DFT results

According to PBE+D3(BJ), Ga2SeS (P-3m1) has a density of 4.530 g/cm³, a mean distance to the nearest neighbour of 2.408 Å, a lattice constant a of 3.680 Å, a lattice constant c of 15.66 Å and a mean distance from the Ga site to its 4 nearest neighbours of 2.418 Å. At the SevenNet-0 (machine-learned potential) level, O8Si2TaY (I-4m2) shows an elastic constant C44 of 74.52 GPa, a Poisson's ratio (Hill average) of 0.316, a longitudinal speed of sound in a polycrystal of 7.475 km/s, a transverse speed of sound in a polycrystal of 3.880 km/s and an elastic Debye temperature of 575.4 K.